Calculated properties

HSE06 ΔSCF on r2SCAN+rVV10 geometries predicts that a C atom (in C3H6O2; bonded to 3 H and C) of reacted EtCOOH (turned into C4H9O2 (with CH3 from the slab, on Si)) on trimethylsilylated α-cristobalite SiO2(101) (2.4 OSiMe3/nm², 2.4 OH/nm²) (θ = 0.61 nm⁻²) (remark: its lab check passed, but had no case like this; one of several forms of this termination; other products may be lower) has a C 1s core-level binding energy (CLBE, from the surface's pre-adsorption vacuum level, aligned to one measured peak) of 289.15 eV.
r2SCAN ΔSCF on r2SCAN+rVV10 geometries predicts that a C atom (in CH3; bonded to 3 H, and to 2 Ru of the surface) of the adsorbed product of the step AlMe3 → AlMe2* + Me* on bare Ru(0001) slab (θ = 0.99 nm⁻²) (remark: its lab check passed, but had no case like this; the product may have lower forms) has a C 1s binding energy (referenced to the Fermi level, calibrated to one measured line) of 283.89 eV.
PBEsol ΔSCF on r2SCAN+rVV10 geometries predicts that a C atom (bonded to 3 H and O; one of 3 alike) of intact adsorbed SiPh(OMe)3 on hydroxylated (-111) surface of monoclinic HfO2 with 2.3 terminal and 2.3 bridging OH groups per nm² (θ = 0.76 nm⁻²) (remark: its lab check passed, but had no case like this) has a C 1s core-level binding energy (CLBE, from the surface's pre-adsorption vacuum level, aligned to one measured peak) of 291.09 eV.